First-principles data

Calculations on Cd on Ga's site next to interstitial Li in wurtzite GaN (space group P63mc) (charge +1, spin 1/2, about Cs symmetry, nucleus: Ga with 4 N at 1.94 to 1.95 Å, 1.95 Å from the atom with the most spin) with PBEsol on HSE06 geometries (remark: the isotropic part lacks core polarization) yield a Fermi contact term for ⁶⁹Ga of -35.9 MHz and a Ga-69 dipolar hyperfine constant A_dip (A∥ = A_iso + 2A_dip) of 1.52 MHz.